First-principles data

At the GGA-PBE level, HfSi4C5 (space group R3m) shows a heat of formation of -0.1 eV/atom.

According to GGA-PBEsol, zinc-blende scandium mononitride has a G_VRH of 44.30 GPa, an isotropic Young's modulus in the Voigt–Reuss–Hill (VRH) scheme of 120.9 GPa, a c11 of 178.7 GPa, a c12 of 134.5 GPa and a c44 of 70.34 GPa.

At the DFT-LDA level, YGa2AlN4 (space group P2/m) shows a theoretical E_gap of 1.0 eV.

According to RPBE, zinc-blende indium(III) phosphide (space group F-43m) (+2.4% biaxial strain in the (001) plane) has a conduction-band effective mass of 0.05 m_0. In experiments on unstrained InP (F-43m), the electron mass is 0.077 m_e (at Γ).

At the GGA-PBEsol level, GeSi2O6 (space group C2) shows a theoretical lowest direct band-gap energy E_dir of 4.717 eV.

According to GGA-PBEsol, HfZrSi2O8 (space group I-4m2) has a volume of 11 Å³ per atom.

At the GGA-PBEsol level, Pb2SnTiO6 (space group P4/mmm) shows a theoretical E_gap of 2.3 eV.

At the GGA-PBEsol level, CdPbSe2 (space group P-4m2) shows a conduction-band effective mass of 0.29 m_0.

According to r²SCAN, ZrWMo2N4 (space group P2/m) has a length of lattice vector a of 4.999 Å, a unit-cell parameter b of 2.925 Å, a cell parameter along the c axis of 5.775 Å, a density of 10.29 g/cm³, a mean nearest-neighbour distance of 2.183 Å and a β (conventional cell) of 90.14 degrees.

At the PET-OMat-S (machine-learned potential) level, Pb2Sn4S3Se3 (space group Pm) (-0.5% uniaxial strain along [001]) shows a volume of 27 Å³ per atom.

At the DFT-LDA level, CoNi2Si6 (space group Immm) (at 5 GPa) shows an electronic density of states near the Fermi level (within about 0.2 eV) of 0.138 states/eV per atom.

According to r²SCAN, Ba3Mn2O8 (barium manganate(V)) (space group R-3m) has a heat of formation of -2.6 eV/atom.